Computed values

HSE06+D3 gives alpha-bismuth tantalate a net magnetic moment μ of 0.0 Bohr magnetons per atom.
r²SCAN gives TaAl2 in I41/amd a net magnetic moment μ of 0.0 Bohr magnetons per atom.
r²SCAN+rVV10 predicts that Pt3Te2 in No. 155 has a net magnetic moment μ of 0.0 Bohr magnetons per atom.
r²SCAN predicts that Ac3CoO6 in No. 36 (remark: the magnetic order is undecided) has a net magnetic moment μ of 0.4 Bohr magnetons per atom.